crystal  case  functional  remark  result
α-cristobalite SiO2(101) surface with 4.9 single silanol groups per nm²  band of the Si-O stretch of O bonded to Si and Zn (one mode per cell) at the reacting site after the step Zn-O-H* + Hf(NMe2)4 → Zn-O-Hf(NMe2)3* + HNMe2 (earlier: ZnMe2 binds at O-H and loses Me as CH4, then H2O replaces the grafted group's Me with OH, releasing CH4), cell covering 1.6 square nanometres  DFT-PBEsol  not checked against measurements; the product may have lower forms; rough, from few k-points  infrared band strength per cell, summed over the two in-plane axes 130 km/mol
tetragonal strontium titanium oxide  Mo replacing Ti (Mo_{Ti}), charge +1, spin 1/2, about C1 symmetry, nucleus: Ti with 6 O at 1.89 to 2.02 Å, 3.92 Å from the atom with the most spin  DFT-HSE06  some of the distortion may be the host's own  spin-up minus spin-down electron count in the atom's Voronoi cell 0.022 electrons; integrated d spin density inside the atomic PAW sphere 0.022 electrons
the gas-phase oxidative addition Mo(EtCp)2 + NH3 → MoH(EtCp)2(NH2)  -  PW6B95-D3(BJ)//ωB97X-D3(BJ)  the same calculation in ωB97M-V missed its lab check on activation energies  298 K activation enthalpy for the triplet channel measured from the separated-reactant asymptote 152.4 kJ/mol
gaseous Cr(CO)3(PH3)  name: tricarbonyl(phosphine)chromium  ωB97M-V//ωB97X-D3(BJ)  not checked against measurements  electron affinity E(optimized neutral) − E(optimized anion) 1.06 eV
ZB gallium monoarsenide  C–vacancy complex (C_{As}–V_{As}), net charge +1, electron spin 1/2, roughly Cs local symmetry  DD-PBE0 on HSE06 geometries  this charge is never the stable one  total net spin on arsenic atoms 0.24 electrons; total net spin on carbon atoms 0.00 electrons; total net spin on gallium atoms 0.75 electrons
one Hf atom on unsupported monolayer hexagonal BN containing a Stone-Wales defect  adsorption geometry, approach from the underside  r2SCAN+rVV10  the atom heals the defect  Bader charge on the Hf atom 0.72 e; Hirshfeld magnetic moment of Hf 0.09 μ_B; M_tot 0.0 μ_B; minimum Hf–N distance 2.24 Å; minimum Hf–B distance 2.27 Å
H interstitial in amorphous In-Ga-Zn-O (In:Ga:Zn = 5:1:6)  realization no. 3 of the 162-atom cell, electron chemical potential at the CBM, atomic reference ½H2  DFT-r2SCAN  a learned potential made the glass; the activation energy is too high, to judge by measurements  combined formation (lowest) and long-range migration energy, E_f + Eb, in the +1 charge state -0.30 eV
an S vacancy near the interface of amorphous HfO2 on monolayer MoS2  1.5 Å into the monolayer MoS2 from interface 2, total charge 0, reaction: the S vacancy + H2 → 2 H on its cations  HSE06+D3(BJ)  one path at one site in one model; a lower spin state wasn't relaxed; not checked against measurements  forward energy barrier 0.58 eV; reverse reaction barrier 1.07 eV
antipolar orthorhombic Pbca Hf0.5Zr0.5O2 with cation fractions of 6.25% calcium and 12.5% tantalum  stress-free, Hf13Zr13Ta4Ca2O64 SQS supercell, one configuration  HSE06 on r2SCAN+rVV10 geometries  not checked against measurements  energy relative to the polar o-phase (Pca2_1) -7.9 meV per formula unit
hydrogen-terminated silicon (100)-(2×1) with one hydrogen atom at each end of every dimer  band of the O-C stretch of CH3 bonded to O (mixed with the rock of CH3 bonded to O; one mode per cell) at the reacting site after the step Si-H* + Hf(MeCp)2Me(OMe) → Si-Hf(MeCp)2(OMe)* + CH4, cell covering 1.2 square nanometres  r2SCAN+rVV10  the product may have lower forms  ω_harm 1166 1/cm
a-InGaZnO (In:Ga:Zn = 2:3:1)  O atom (bonded to 3 Ga; to 1 In and 3 Ga without the defect; 3.48 Å from the defect) at an O vacancy holding one H (charge +1; as H on metal; the missing O was bonded to 1 In, 2 Ga and 1 Zn; nearest metals Ga at 2.0 Å, Zn at 2.1 Å, In at 2.3 Å, Ga at 2.4 Å and Ga at 3.4 Å)  LAK on r2SCAN geometries  such values missed their lab check; a learned potential made the glass; includes a lasting rearrangement of the glass  NQCC C_Q for ¹⁷O 3.70 MHz
amorphous ternary oxide containing gallium and zinc in a mole ratio of 5 to 1  O atom (bonded to 3 Ga; 3.72 Å from the defect) at an O vacancy holding one H (charge +1; as H on metal; the missing O was bonded to 3 Ga and 1 Zn; nearest metals Ga at 1.7 Å, Ga at 2.1 Å, Ga at 2.3 Å, Zn at 2.8 Å and Ga at 3.5 Å)  LAK on r2SCAN geometries  such values missed their lab check; a learned potential made the glass; the sign means little, as η is near 1  NQCC C_Q for ¹⁷O -4.37 MHz
clean GaN(10-10)  surface N atom (bonded to 3 Ga, and to Si of the adsorbate; level with the adsorbate-free surface's top heavy atom; one of 2 alike) beside reacted trisilylamine (split into H7NSi3 (on N) and 2 × H (on Ga)), adsorbate coverage of 1.01 per nm²  HSE06 ΔSCF on r2SCAN+rVV10 geometries  its lab check passed, but had no case like this; other products may be lower  binding energy Eb of the nitrogen 1s level with respect to the vacuum level of the surface without adsorbates (calibrated to one measured line) 402.46 eV; nitrogen 1s core-electron binding energy shift (ΔCEBE) from the same level in the substrate 0.67 eV
AlI3 adsorbed on Al-terminated Al3Ta(110) precovered with 7.2 Br per nm²  1.4 nm² cell  rev-vdW-DF2  the surface itself rearranges; the layer rearranges into a lower form than its reference; an adsorbed state may be short-lived; the layer has a lower arrangement that the search missed; may include a further rebuilding of the surface  shortest I-Al distance (adsorbate I, surface Al) 2.84 Å; largest Al-I bond length inside the adsorbate 2.62 Å
amorphous HfO2 with 6.7 OH groups/nm²  C atom (bonded to 3 H and N; one of 6 alike) of intact adsorbed ZrCp(NMe2)3, adsorbate coverage of 0.84 per nm²  HSE06 ΔSCF on r2SCAN+rVV10 geometries  not checked against measurements; one small patch, and a learned potential made the glass; a bond of the surface opens  C 1s core-level shift relative to C bonded to 3 H and N in gas-phase ZrCp(NMe2)3 -0.73 eV
the reaction CH3CH2I* → C2H5* + I* on Ir(111) precovered with 7.8 Cl per nm²  1.03 nm² cell  harmonic transition-state theory on r2SCAN+rVV10//rev-vdW-DF2  the same calculation in rev-vdW-DF2 missed its lab check on clean surfaces' barriers; the layer rearranges into a higher form than its reference, and a lower one may exist; the barrier may be too high, as the path starts above the reactants' lowest state; the search may have missed a lower arrangement of the layer; a lower path, on which other bonds change too, may exist  lg(k_rev/s⁻¹) at 300 °C, site-normalised, unit coverages -4.1